First-principles data

| Crystal | Symmetry | Case | Theory | Remark | Result |
|---|---|---|---|---|---|
| orthorhombic AlGa3As2N2 | Cmm2 | - | WC | - | density of states within about 0.2 eV of the Fermi level 0.145 states/eV per atom |
| cubic GaRhRuTa | F-43m | lattice fixed to that of ZrRuRhGa | GGA-PBEsol | - | density of states within about 0.2 eV of the Fermi level 0.979 states/eV per atom; mean Fermi velocity 2.345 10⁵ m/s |
| cubic Ru3TiC | Pm-3m | lattice fixed to that of ZrRu3C | DFT-LDA | - | density of states within about 0.2 eV of the Fermi level 0.307 states/eV per atom |
| hexagonal AlRuNb4N2 | P-6m2 | - | r2SCAN+D3(BJ)-ATM | - | density of states within about 0.2 eV of the Fermi level 0.493 states/eV per atom |
| hexagonal Al2Ta | P6/mmm | - | HSE | - | density of states within about 0.2 eV of the Fermi level 0.546 states/eV per atom; mean Fermi velocity 4.581 10⁵ m/s |
| orthorhombic Ga2YSr | Amm2 | lattice fixed to that of SrCaGa2 | optB88-vdW | - | density of states within about 0.2 eV of the Fermi level 0.786 states/eV per atom; mean Fermi velocity 3.071 10⁵ m/s |
| tetragonal CuPtW | P4/nmm | (110) in-plane biaxial strain of +2% | HSE | - | density of states within about 0.2 eV of the Fermi level 0.337 states/eV per atom; energy relative to the unstrained cell 8.603 meV/atom; mean in-plane stress, positive in tension 4.570 GPa |
| orthorhombic NbHfN | Cmmm | - | r²SCAN | - | density of states within about 0.2 eV of the Fermi level 0.522 states/eV per atom; Drude plasma energy (mean over directions) 4.685 eV; resistivity times mean free path, ρλ (mean over directions) 11.55 10⁻¹⁶ Ω m² |
| W2Cr3Fe | Amm2 | on the lattice of W2Cr3Mo | DFT-LDA | - | density of states within about 0.2 eV of the Fermi level 1.128 states/eV per atom; spin polarisation near the Fermi level 35.48 %; largest spin moment on one atom 1.641 μB |
| NiAlGe | F-43m | +2.4% uniaxial strain along [110], other dimensions held | rev-vdW-DF2 | - | density of states within about 0.2 eV of the Fermi level 0.364 states/eV per atom; mean Fermi velocity 8.439 10⁵ m/s; energy relative to the unstrained cell 4.823 meV/atom; uniaxial stress, positive in tension 4.151 GPa |
| Sn7Si | R3m | -0.75% biaxial strain in the (11-20) plane | HSE | - | density of states within about 0.2 eV of the Fermi level 0.033 states/eV per atom; energy relative to the unstrained cell 1.164 meV/atom; mean in-plane stress, positive in tension -0.760 GPa |
| tetragonal InZnTiHf | P4mm | (001) in-plane biaxial strain of +2.4%, no out-of-plane cell relaxation | DFT-LDA | - | density of states within about 0.2 eV of the Fermi level 1.005 states/eV per atom; mean Fermi velocity 2.410 10⁵ m/s; energy relative to the unstrained cell 15.14 meV/atom; mean in-plane stress, positive in tension 5.779 GPa |
| tetragonal Ag4RuTi3 | P4/mmm | - | PBEsol+SOC | - | density of states within about 0.2 eV of the Fermi level 0.827 states/eV per atom; largest spin moment on one atom 0.588 μB; largest orbital moment on one atom, in size 0.007 μB |
| PdTe5 | P2/m | +1.8% shear strain between [100] and [010] | r²SCAN | - | density of states within about 0.2 eV of the Fermi level 0.375 states/eV per atom; energy relative to the unstrained cell 0.584 meV/atom; shear stress 0.385 GPa |
| cubic AgTi3 | Pm-3n | (001) in-plane biaxial strain of -1% | OFR2 | - | density of states within about 0.2 eV of the Fermi level 1.125 states/eV per atom; energy relative to the unstrained cell 3.086 meV/atom; mean in-plane stress, positive in tension -2.691 GPa |
| trigonal Al2Ga2N3As | P3m1 | (0001) in-plane biaxial strain of +3%, no out-of-plane cell relaxation | r²SCAN | - | density of states within about 0.2 eV of the Fermi level 0.080 states/eV per atom; energy relative to the unstrained cell 22.86 meV/atom; mean in-plane stress, positive in tension 8.850 GPa |
| Nb4N2SnS | P-6m2 | on the lattice of Nb4B2SnS | HSE12+SOC | - | density of states within about 0.2 eV of the Fermi level 0.558 states/eV per atom |
| TiCo7 | Fm-3m | on the lattice of TiRh7 | BLYP | doubtful | density of states within about 0.2 eV of the Fermi level 1.353 states/eV per atom; spin polarisation near the Fermi level -80.80 %; largest spin moment on one atom 1.967 μB |
| cubic RuMn4Ta | F-43m | (111) in-plane biaxial strain of -2% | GGA-PBEsol | - | density of states within about 0.2 eV of the Fermi level 0.931 states/eV per atom; energy relative to the unstrained cell 16.64 meV/atom; mean in-plane stress, positive in tension -11.37 GPa |
| cubic MoV | Fd-3m | - | r2SCAN-L | - | density of states within about 0.2 eV of the Fermi level 0.900 states/eV per atom; mean Fermi velocity 5.014 10⁵ m/s |
| tetragonal SnV3 | P4/mmm | - | AM05 | - | density of states within about 0.2 eV of the Fermi level 0.897 states/eV per atom; mean Fermi velocity 2.379 10⁵ m/s |
| hexagonal Cu6Ge2S | P-62m | lattice fixed to that of Pd6Ge2S | GGA-PBEsol | - | density of states within about 0.2 eV of the Fermi level 0.327 states/eV per atom |
| tetragonal InCuAg | I4mm | (100) in-plane biaxial strain of -4.5%, no out-of-plane cell relaxation | r²SCAN | - | density of states within about 0.2 eV of the Fermi level 0.210 states/eV per atom; mean Fermi velocity 13.05 10⁵ m/s; energy relative to the unstrained cell 49.58 meV/atom; mean in-plane stress, positive in tension -11.69 GPa |
| orthorhombic InTiHf3 | Imm2 | uniaxial strain ε = +2% along [100] | GGA-PBEsol | - | density of states within about 0.2 eV of the Fermi level 1.057 states/eV per atom; energy relative to the unstrained cell 1.209 meV/atom; uniaxial stress, positive in tension 1.101 GPa |
| rhombohedral platinum diselenide | R-3m | pressure: 2 GPa | HSE06+D3(BJ) | - | density of states within about 0.2 eV of the Fermi level 0.044 states/eV per atom |
| rhombohedral InSn2N | R-3m | - | rev-vdW-DF2 | - | density of states within about 0.2 eV of the Fermi level 0.339 states/eV per atom; mean Fermi velocity 9.949 10⁵ m/s |
| cubic Pt3Si | Pm-3m | - | HISS | - | density of states within about 0.2 eV of the Fermi level 0.260 states/eV per atom; mean Fermi velocity 4.392 10⁵ m/s |
| tetragonal IrRh2Sb | I4/mmm | - | TASK | - | density of states within about 0.2 eV of the Fermi level 1.293 states/eV per atom; mean Fermi velocity 2.588 10⁵ m/s |
| MnIr2Ga | Fm-3m | - | rev-vdW-DF2 | - | density of states within about 0.2 eV of the Fermi level 0.648 states/eV per atom; mean Fermi velocity 2.654 10⁵ m/s; spin polarisation near the Fermi level 93.99 %; largest spin moment on one atom 3.332 μB |
| orthorhombic PdAgO2 | Pmmm | lattice fixed to that of AgCuO2 | OFR2 | - | density of states within about 0.2 eV of the Fermi level 0.401 states/eV per atom; mean Fermi velocity 3.299 10⁵ m/s |
| tetragonal PtLa2CaO | P4/mmm | - | HSEsol+SOC | - | density of states within about 0.2 eV of the Fermi level 0.526 states/eV per atom |
| hexagonal Zr2S | P6_3/mmc | - | LAK | - | density of states within about 0.2 eV of the Fermi level 0.387 states/eV per atom |